Hf3VCN2 (I4mm); HSE; volume per atom: 12.7 A^3/atom
MnPd2Pb (Fm-3m), -1.2% biaxial strain in the (001) plane; HSE; frequency of the lowest Γ-point optical mode (negative values denote imaginary frequencies): 85.99 1/cm